Calculated properties

Ir1 Pb2 (I4/mcm, No. 140) by r2SCAN meta-GGA -> compression modulus 98 GPa
C2 Na1 Sc2 Ta1 (P6₃/mmc, No. 194) by r2SCAN meta-GGA -> compression modulus 72 GPa
Al1 Pd1 Th1 (P-62m, No. 189) by r2SCAN meta-GGA -> compression modulus 111 GPa
Br2 O5 Sc2 Sr3 (I4/mmm, No. 139) by r²SCAN+rVV10 -> compression modulus 65 GPa
KYO2 (R-3m) by r2SCAN meta-GGA -> compression modulus 89 GPa
C1b MnAuSn by r2SCAN meta-GGA -> compression modulus 91 GPa
Ga1 Ge2 Y2 (P4/mbm, No. 127) by r2SCAN meta-GGA -> compression modulus 74 GPa
O2 Pb1 Tl2 (Pnma, No. 62) by r²SCAN+rVV10 -> compression modulus 27 GPa
Ca2 O1 Sn2 Y2 (I4/mmm, No. 139) by r²SCAN+rVV10 -> compression modulus 69 GPa
Al1 Au1 Te2 (I-42d, No. 122) by r²SCAN+rVV10 -> compression modulus 59 GPa
Si1 Te4 Tl2 Zn1 (I-42m, No. 121) by r²SCAN+rVV10 -> compression modulus 29 GPa
Ga4 Li3 (P-4m2, No. 115) by r2SCAN meta-GGA -> compression modulus 51 GPa